Task: estimate the DFT-r2SCAN result for diffusion of the substitutional Ti–Al-vacancy pair along the Σ3 (111)[1-10] STGB of CsCl-type IrAl (remark: not checked against measurements).
Answer: segregation energy relative to the same defect in bulk IrAl (negative = favourable) 0.87 eV